| Compound | Space group | Functional | Remark | Mixing enthalpy with respect to Cmcm La3NbO7 and Cmcm Y3NbO7 [meV per atom] |
|---|---|---|---|---|
| La2YNbO7 | Ama2 | WC | doubtful: it includes the strain energy of another functional's geometry | -14.05 |